Computed values

Within PBE0-D3(BJ), gaseous cyclo[C(CH3)(SiCl3)CHCHCHCH] is found to have a longest silicon-chlorine bond length of 2.05 Å.